Computed values

compound  case  method  Ge-H distance at the transition state (a bond that the reaction forms) [Å]  Ge-H distance at the transition state (a bond that the reaction breaks) [Å]
H-terminated Si(001)-(2×1)  reaction GeH3(g) + H* → GeH4(g) (abstraction by a radical) at a surface Ge atom next to Si, calculated in a cell of 2.36 square nanometers  r2SCAN+rVV10  2.49  1.56